Simulation summary

- Al2NP [R3m], (11-20) surface, 5.2 Å film: PBEsol mean NN distance 1.970 Å, film thickness (nucleus to nucleus) 4.316 Å, minimum nearest-neighbour distance 1.810 Å
- BeMgO2 [P3m1], (11-20) surface, 4.5 Å film: PBEsol calculated minimum direct band gap 3.270 eV
- orthorhombic Cd2SSe3Zn2 [Fmm2, orthorhombic]: PW91 calculated Eg 0.91 eV
- monoclinic Al2N5Sc3 [C2/m, monoclinic]: PBEsol calculated Eg 0.55 eV
- tetragonal Ga3NSb2 (100) [I-4m2, tetragonal], t_film = 5.8 Å: PBEsol work function φ 4.55 eV
- Nb3Mo4 [C2/m]: PBE a 10.23 Å, b 3.208 Å, unit-cell edge length c 7.178 Å, volumetric mass density 9.430 g/cm3, mean NN distance 2.756 Å, β (conventional cell) 97.87 degrees
- trigonal Mg3P2 (10-11) [P-3m1, trigonal], t_film = 12.5 Å: PET-OMAD-S (machine-learned potential) specific surface energy 1.01 J/m²
- trigonal LiNbO3: PBE bulk modulus B 105 GPa; vs expt.: bulk modulus 114.9 GPa (trigonal, single crystal, 293 K, Hill average of single-crystal constants, adiabatic, resonance)
- alpha-MgH2 [P42/mnm], (100) surface, 6.8 Å film: PBE film thickness (nucleus to nucleus) 6.511 Å, minimum nearest-neighbour distance 1.882 Å
- zinc-blende AlP [F-43m], Pb substituting for Al, 1 in 16: PBEsol (remark: doubtful) total spin moment ms of the cell 0.921 μB
- monoclinic CuNaO2 (010) [C2/m, monoclinic], t_film = 8.3 Å: r²SCAN EA 3.40 eV
- Nb2O5, neutral V(Nb) (5-fold site) in a sheet, 28-atom host supercell: r²SCAN (remark: doubtful) EA 9.04 eV